In the lab, Zr2Si (I4/mcm) shows a formation enthalpy of -49.8 kcal/mol (298 K). With r2SCAN+rVV10, we obtain for dizirconium silicide (Zr2Si) (I4/mcm, No. 140) a formation enthalpy of -0.84 eV per atom.
With r2SCAN+U, we obtain for Cu4K2O17S4 (P-421c, No. 114) a formation enthalpy of -1.49 eV per atom.
Measurements on BaCN2 (phase not stated) find a formation enthalpy of -63.6 kcal/mol, or -0.689 eV/atom (298 K). With HSEsol, we obtain for barium cyanamide (BaCN2) (R-3m, No. 166) a formation enthalpy of -0.86 eV per atom.
With DFT-r2SCAN, we obtain for AsCuTe (Pbcn, No. 60) a formation enthalpy of -0.06 eV per atom.
Calculations on AgCs2NbTe4 (Fddd, No. 70) with r2SCAN+rVV10 yield a formation enthalpy of -0.82 eV per atom.
Calculations on Li12Pt9Al26Si (P-3m1) with BEEF-vdW yield a formation enthalpy of -0.58 eV per atom.
Calculations on Ag2CuO4P (P1, No. 1) with DFT-HSE06 yield a formation enthalpy of -1.19 eV per atom.
Calculations on Y6WMo5O18 (P21) with r2SCAN+U yield a formation enthalpy of -2.93 eV per atom.
Calculations on Ir5Ni24 (I-43m, No. 217) with DFT-r2SCAN yield a formation enthalpy of 0.07 eV per atom.
With DFT-r2SCAN, we obtain for Co19Lu15Ni14 (R3m, No. 160) a formation enthalpy of -0.27 eV per atom.
Calculations on As2HfK2O8 (P-3, No. 147) with DFT-r2SCAN yield a formation enthalpy of -2.20 eV per atom.
Calculations on Al2Pd (Fm-3m, No. 225) with DFT-r2SCAN yield a formation enthalpy of -0.63 eV per atom.
With r2SCAN+rVV10, we obtain for strontium indium sulfide (SrIn2S4) (Fddd, No. 70) a formation enthalpy of -1.30 eV per atom.
With r2SCAN+U, we obtain for CaV3O4 (Pmma) a formation enthalpy of -2.37 eV per atom.
With revTPSS, we obtain for SmAl4C3N (C2/m) a formation enthalpy of -0.52 eV per atom.
With DFT-r2SCAN, we obtain for Ba2MgO9SrTa2 (P-3m1, No. 164) a formation enthalpy of -3.31 eV per atom.